Formula & Symmetry & Method & Energy of formation [eV per atom] \\
\hline
Tb2CF2 & P-3m1 & r²SCAN & -2.71 \\